When the (La_Zr–H_i) defect complex in monoclinic zirconium dioxide (space group P21/c) (charge 0, atom: O with 2 Zr at 1.99 to 2.10 Å and 1 La at 2.25 Å, 2.3 Å from the defect) is calculated with r2SCAN meta-GGA, the Bader charge of O (ground state) is -1.29 e and the change in the Bader charge of O (from the perfect crystal) is 0.01 e.

We ran HSE06 on r²SCAN geometries on an O atom (bonded to 1 In and 2 Ga; 3.67 Å from the defect) at interstitial H (charge -1; as a hydroxyl; nearest metals Ga at 2.4 Å, Ga at 2.8 Å, Zn at 2.8 Å, In at 2.9 Å and In at 3.1 Å) in non-crystalline In–Ga–Zn oxide with [In]:[Ga]:[Zn] = 2:3:1 (remark: such values missed their lab check; a learned potential made the glass; it may ionize in a larger cell; metals trap two of the electrons, and in HSE06 such forms are almost never as stable as charge +1; includes a lasting rearrangement of the glass) and found that its quadrupole coupling C_Q of ¹⁷O is 5.43 MHz.

We ran RPBE on rescaled r²SCAN geometries on a suspended (001)-oriented film, 1.17 nm in thickness, of tantalum arsenide (space group I41md) (8 atomic layers, unlike faces with the top one Ta-terminated, with 8.4 F atoms/nm² adsorbed in an ordered layer on the top face, 300 K, current along the more conductive in-plane <100> axis) (remark: not checked against measurements) and found that its ballistic conductance per width (Fermi level shifted by -0.2 eV) is 6.65 G₀/nm, its ballistic conductance per width (Fermi level shifted by -0.1 eV) is 6.58 G₀/nm, its ballistic conductance per width (Fermi level shifted by +0.1 eV) is 4.91 G₀/nm and its ballistic conductance per width (Fermi level shifted by +0.2 eV) is 4.20 G₀/nm.

When substitutional Al on the Ir site at the 1/2⟨110⟩ 60° dislocation in iridium (space group Fm-3m) (Burgers vector 1/2⟨110⟩, line along ⟨110⟩, glide plane (111), one defect per 8.1 Å of line) is calculated with DFT (PBEsol), the distance of its best site from the core's centre is 3.6 Å.

When Si2H6* + Cl* → SiH3SiH2* + HCl* on Ti5Si3(0001) (Si/Ti termination) is calculated with r²SCAN+rVV10//rev-vdW-DF2 (remark: not checked against measurements; run without spin, with rev-vdW-DF2's change with spin added; the program warned about an electronic state), the reaction energy (each species adsorbed separately) is 2.37 eV.

We ran LC-ωPBE-D3(BJ)/SMD//B3LYP-D4 on aqueous Ge-Si scission with OH⁻ as the etching species (Ge(SiH3)(OH)2-SiH3 cluster for SiGe) (1 further explicit water, etchant at 1 mol/L, associative path) (remark: this method missed its lab check; the change with temperature is unreliable; with so few waters the barrier may be far off; ωB97M-V's barriers for Ge and SiGe are far above those from measured etch rates) and found that its log10 of the Eyring rate per bond in s⁻¹ (80 °C, 1 mol/L of etchant) is 2.1.

When interstitial O near the interface of monoclinic HfO2(001) on amorphous SiO2 (0.1 Å into the monoclinic HfO2 from interface 1, bonded to 1 O at charge +2, bonded to 2 Si at charge -2) is calculated with HSE06 hybrid DFT (remark: one site in one model; includes a wider rearrangement of the stack; not converged with the cell's size; its depth differs with its charge; this method missed its lab check; includes rebonding), the vertical level above valence band of monoclinic HfO2 (charge -1 to -2) is 4.63 eV, the relaxation energy after the vertical transition (charge -1 to -2) is 2.59 eV, the vertical level above valence band of monoclinic HfO2 (charge -2 to -1) is 0.37 eV, the relaxation energy after the vertical transition (charge -2 to -1) is 1.67 eV and the mass-weighted displacement ΔQ between the charge states (-1/-2) is 14.1 amu^½ Å.

When the band of the C-O stretch of O bonded to C and two Mo (the higher in wavenumber of 2 such; one mode per cell) at the reacting site after the step CoCp(CO)2 → Co(C5H5)(CO)* + CO* on uncovered (110) face of molybdenum (1.1 nm² cell) is calculated with r²SCAN+rVV10 (remark: not checked against measurements; the product may have lower forms), the infrared intensity (per cell, field normal to the surface) is 15 km/mol.

We ran PBEsol on HSE06 geometries on Al on Sn's site next to In on Sn's site in rutile SnO2 (space group P42/mnm) (charge -1, spin 1/2, about Cs symmetry, nucleus: Al with 6 O at 1.86 to 2.06 Å, part of the defect, 2.06 Å from the atom with the most spin) and found that its quadrupole coupling eQVzz/h of ²⁷Al is -2.09 MHz and its net spin on the atom (in its Voronoi cell) is -0.007 electrons.

We ran LAK ΔSCF on r²SCAN geometries on an O atom (bonded to 3 Hf at 1.98 to 2.17 Å; 3.7 Å from the defect's centre; 4.4 Å into the monoclinic HfO2(010) from the electrode's outer plane) at C on O's site (1.3 Å outside the electrode's outer plane) in a stack of monoclinic HfO2(010) between Pt(111) electrodes (remark: atoms' shifts narrowly missed their lab check; one small model of the interface; atoms move off their sites; the oxide's binding energies are probably too high) and found that its core-level O 1s binding energy (from the Fermi level, calibrated to one measured line) is 530.16 eV.

We ran RPBE//r²SCAN+rVV10 on the reaction O-H* + O-Al(NMe2)2* → (O)2Al(NMe2)* + HNMe2 (later ligand exchange; following O-H* + Al(NMe2)3 → O-Al(NMe2)2* + HNMe2; the grafted Al is bonded to one O and one OH of the surface) on hydroxylated Al2O3(0001) of the α phase, with 15.3 bridging OH groups per nm² (1.37 nm² cell) (remark: r2SCAN+rVV10 missed its lab check on barriers) and found that its activation barrier (from the start of the path) is 0.29 eV and its reverse barrier (from the adsorbed products) is 0.45 eV.

We ran optB86b-vdW on the AbbA AcB-stacked SnSSe/GaSe heterobilayer with SnSSe on top, ordered S-Sn-Se from the bottom (sites lettered from the bottom, anions in capitals, strained to a common lattice) (remark: not checked against measurements; sensitive to the choice of valence shells) and found that its energy relative to AbbA BaC stacking is 78.65 meV per unit cell and its interlayer spacing between the facing atomic planes is 3.753 Å.

When a gain peak (mostly the O-H stretch of hydrogen-bonded OH bonded to Si) in the infrared difference spectrum (after less before, reacting groups only, field normal to the surface, 20 cm-1 line width) of the step O-Ru(C5H5)* + HCOOH → O-Ru(O2CH)* + CpH (earlier: RuCp2 binds at O-H and loses Cp as CpH) on hydroxylated α-cristobalite SiO2(101) (single silanols, 4.9 OH/nm²) (1.6 nm² cell) is calculated with r²SCAN+rVV10 (remark: not checked against measurements; the product may have lower forms), the infrared intensity gained (per cell, as that of one line of the same height) is 200 km/mol.

When perovskite BaTiO3 with 2 La for Ba and 2 Sc for Ti in 8 formula units (one quasi-random cell, stress-free, space group Cm, pseudocubic axes a ≤ b ≤ c, single domain at 0 K and fixed strain) is calculated with DFT-LDA (remark: the same calculation in r2SCAN+rVV10 missed its lab check; the cell is polar, so this may be a frozen ferroelectric's response), the lowest principal static permittivity is 41.5, the middle principal static permittivity is 64.7 and the highest principal static permittivity is 132.

When an N vacancy with added F near the interface of Si3N4 on the polar faces of GaN (1.4 Å into the GaN from interface 1, the Ga face, (0001), of GaN against Si3N4) is calculated with r2SCAN meta-GGA (remark: one site in one model; the same calculation in HSE06 missed its lab check), the transition level above valence band of GaN (+2/0) is 2.04 eV.

We ran ωB97M-V/SMD//B3LYP-D4 on the aqueous cleavage of the Si-O bond of Si(OH)F2-OH by H2PO4⁻ (3 further explicit waters, etchant at 1 mol/L, associative path) (remark: this method missed its lab check) and found that its electronic energy of the reactant complex relative to the separated reactants is -62.0 kJ/mol, its electronic energy of the first transition state relative to the separated reactants (Si-O forms) is -54.9 kJ/mol, its electronic energy of the first intermediate relative to the separated reactants (adduct) is -68.0 kJ/mol, its electronic energy of the second transition state relative to the separated reactants (H transfer) is -38.4 kJ/mol, its electronic energy of the second intermediate relative to the separated reactants (adduct) is -48.8 kJ/mol and its electronic energy of the third transition state relative to the separated reactants (Si-O breaks) is -42.2 kJ/mol.

When the tetragonal polymorph of Hf0.5Zr0.5O2 (P42/nmc) with 6.25% of its cation sites taken by Al and 6.25% by P (stress-free, one quasi-random Hf14Zr14Al2P2O64 cell) is calculated with r²SCAN+rVV10 (remark: the tetragonal cell is distorted, and is tetragonal only on average), the mean Bader charge of Al is 2.59 e, the mean Bader charge of Hf is 2.73 e, the mean Bader charge of Zr is 2.70 e, the mean Bader charge of P is 3.87 e and the mean Bader charge of O is -1.39 e.

We ran HSE06 on r²SCAN geometries on an In atom (bonded to 4 O at 2.02 to 2.10 Å) in a-In-Ga-O (cation ratio In:Ga = 3:1) (defect-free, quenched sample 7) (remark: such values missed their lab check, which had only other elements; a learned potential made the glass) and found that its quadrupole coupling C_Q of ¹¹⁵In is 171 MHz.

When Cu at the coincidence interface of Ir(111) with TiN(001) (substituting on the most open Ir site, one solute atom per 1.02 nm², matched at 16:11 surface cells, rotated by 4.3°, TiN strained by 3.6% and 0.3%) is calculated with r2SCAN meta-GGA (remark: not checked against measurements; an idealized interface, with no sites tried inside the TiN), the segregation energy from a substitutional site in bulk Ir (negative if bound) is -0.09 eV.

We ran LAK on r²SCAN geometries on a Ga atom (bonded to 4 O; 2.99 Å from the defect) at interstitial H (charge +1; as a hydroxyl; nearest metals Ga at 2.5 Å, In at 2.9 Å, In at 2.9 Å, Ga at 3.0 Å and Ga at 3.2 Å) in a-In-Ga-O (cation ratio In:Ga = 1:2) (remark: such values missed their lab check; a learned potential made the glass; the structure isn't a minimum in HSE06) and found that its quadrupole coupling C_Q of ⁷¹Ga is 21.1 MHz.

When an O atom (bonded to 1 In and 3 Zn; 3.30 Å from the defect) at interstitial H (charge -1; as H on metal; nearest metals In at 1.8 Å, Zn at 2.7 Å, In at 2.8 Å, Zn at 2.9 Å and Zn at 2.9 Å) in a-In-Zn-O (cation ratio In:Zn = 1:5) is calculated with HSE06 on r²SCAN geometries (remark: such values missed their lab check; a learned potential made the glass; usually not the lowest form at this charge; includes a lasting rearrangement of the glass), the quadrupole coupling C_Q of ¹⁷O is -1.78 MHz.

When an N atom (in N2, which has no bond to the surface; bonded to N; accepting an H bond from O; one of 2 alike) of reacted N2O (split into N2 (with no bond to the surface) and O (on Ge)) on Ge(100)-(2×1):H,OH with one of each on every dimer and all OH along the same edge of the row (coverage 0.78 per nm²) is calculated with r²SCAN ΔSCF on r²SCAN+rVV10 geometries (remark: not checked against measurements; other products may be lower; less sure, as electrons probably drifted into a level that the hole pulls down; a charge-transfer final state, so the main line may lie higher), the core-level N 1s binding-energy shift (relative to N bonded to N in gaseous N2O) is -2.37 eV and the final-state (screening) part of the N 1s shift (relative to N bonded to N in gaseous N2O) is -2.72 eV.

When an unsupported (010) nanosheet comprising 6 cationic layers of orthorhombic Pbcn-HfO2 (indexed on a 4.9 × 5.7 × 5.2 Å cell, with 1 H2O taken up on each face per 25 Å² cell) is calculated with one-shot HSE06 on r²SCAN+rVV10 orbitals and geometries (remark: not checked against measurements; it may have no barrier to the lower form; sensitive to the arrangement of H; only metastable; the k-mesh can miss a band edge), the ionisation energy (mean of both faces) is 7.86 eV, the electron affinity (mean of both faces) is 1.51 eV and the calculated band gap (counting any surface states) is 6.4 eV.

When the aqueous cleavage of the Si-C bond of SiF3-CH=CH2 (a cluster model of a low-k film, as made or after a plasma) by F⁻ (3 further explicit waters, etchant at 1 mol/L, associative path) is calculated with r²SCAN-D4/SMD//B3LYP-D4 (remark: this method missed its lab check), the Gibbs energy of the reactant complex relative to the separated reactants (25 °C) is 28.7 kJ/mol, the Gibbs energy of the first intermediate relative to the separated reactants (adduct, 25 °C) is -15.4 kJ/mol, the Gibbs energy of the second transition state relative to the separated reactants (Si-O forms, 25 °C) is 7.7 kJ/mol, the Gibbs energy of the second intermediate relative to the separated reactants (adduct, 25 °C) is 2.1 kJ/mol, the Gibbs energy of the third transition state relative to the separated reactants (Si-C breaks and H transfer, 25 °C) is 78.2 kJ/mol and the Gibbs energy of the product complex relative to the separated reactants (25 °C) is -113.7 kJ/mol.

When the reaction NH3(g) + CH3* → NH2* + CH4(g) (exchange with a surface group; the molecule's H atom bonds to the surface group's C atom, and the rest of the molecule stays on the surface) at a surface Ga atom on otherwise clean GaN(10-10) with one Mg placed in the nearest top site of like kind that is not bonded to the site (a neighbouring N bears H, 1.32 nm² cell) is calculated with r²SCAN+rVV10 (remark: not checked against measurements), the activation barrier (from the adsorbed state) is 1.57 eV, the transition-state energy (relative to the separated reactants) is -0.07 eV and the reverse barrier (from the adsorbed products) is 0.92 eV.

We ran DD-r²SCAN on the point defect Sc_Zn in wurtzite zinc(II) oxide (space group P63mc) (in its lowest form at each charge) (remark: not checked against measurements) and found that its lowest principal value of the elastic dipole (positive if it expands the crystal) (charge +1, Fermi level at the valence band top) is 4.2 eV, its middle principal value of the elastic dipole (positive if it expands the crystal) (charge +1, Fermi level at the valence band top) is 7.0 eV and its highest principal value of the elastic dipole (positive if it expands the crystal) (charge +1, Fermi level at the valence band top) is 7.0 eV.

We ran DFT (PBEsol) on the band of the rock of NH2 bonded to Si (mixed with the antisymmetric Si-N stretch of NH bonded to two Si; 4 modes per cell) at the reacting site before the step N-H* + HfCl4 → N-HfCl3* + HCl on β-Si3N4(0001) functionalized with NH2 at 6.0/nm² and NH at 6.0/nm² (1.5 nm² cell) (remark: not checked against measurements; less sure, as it couples to atoms that were held) and found that its infrared intensity (per cell, field normal to the surface) is 8.6 km/mol.

When gaseous Ir(PF3)2 (name: bis(trifluorophosphine)iridium) is calculated with G0W0@ωB97X-D3(BJ)//ωB97X-D3(BJ) (remark: not checked against measurements), the binding energy of occupied level 13 (counted from the highest, with levels of like energy grouped) is 15.8 eV, the binding energy of occupied level 14 (counted from the highest, with levels of like energy grouped) is 16.2 eV, the binding energy of occupied level 15 (counted from the highest, with levels of like energy grouped) is 16.4 eV, the binding energy of occupied level 16 (counted from the highest, with levels of like energy grouped) is 17.4 eV, the binding energy of occupied level 17 (counted from the highest, with levels of like energy grouped) is 18.5 eV and the binding energy of occupied level 18 (counted from the highest, with levels of like energy grouped) is 18.9 eV.

We ran ωB97M-V/C-PCM//B3LYP-D4 on the breaking of the Ge-O bond in a cluster model of SiGe oxide, Ge(OH)3-OSiH3, on reaction with HF in the aqueous phase (4 further explicit waters, etchant at 1 mol/L, associative path) (remark: this method missed its lab check; the change with temperature is unreliable) and found that its log10 of the Eyring rate per bond in s⁻¹ (80 °C, 1 mol/L of etchant) is 5.5.

When a Zn atom (bonded to 5 O; 3.53 Å from the defect) at an O vacancy with one H 3.4 Å away (charge -1; as H on metal; the missing O was bonded to 3 In and 1 Ga; the metals nearest to the vacant site are Ga at 1.5 Å, Zn at 1.9 Å, Ga at 2.2 Å, Zn at 3.2 Å and Ga at 3.3 Å) in amorphous InGaZnO4 is calculated with r2SCAN meta-GGA (remark: such values missed their lab check; a learned potential made the glass; metals trap two of the electrons, and in HSE06 such forms are almost never as stable as charge +1), the quadrupole coupling C_Q of ⁶⁷Zn is 28.4 MHz and the field-gradient asymmetry η is 0.75.

We ran r2SCAN meta-GGA on interstitial H at the P core of the 30° Shockley partial in GaP (space group F-43m) (Burgers vector 1/6⟨112⟩, line along ⟨110⟩, glide plane (111), core structure: glide set, with its core atoms paired along the line, one defect per 15.4 Å of line) and found that its distance from H to its nearest atom (at the core, charge -1) is 1.42 Å, its Löwdin charge of H (at the core, charge -1) is 0.04 e, its distance of its best site from the core's centre (charge -1) is 0.9 Å and its excess Voronoi volume of its best site in the clean core (charge -1) is 2.0 %.

We ran r2SCAN meta-GGA on monoclinic (P21/c) HfO2 with Y on 3.12% of the cation sites and F on 1.56% of the anion sites (stress-free, one quasi-random Hf31YO63F cell) and found that its mean static permittivity (at fixed strain) is 17.5, its lowest principal static permittivity (at fixed strain) is 14.5, its middle principal static permittivity (at fixed strain) is 18.2 and its highest principal static permittivity (at fixed strain) is 19.8.